First-principles data

MS0 predicts that CdI2-type vanadium(II) bromide (remark: not the ground state) has a maximum local spin moment of 2.681 μB.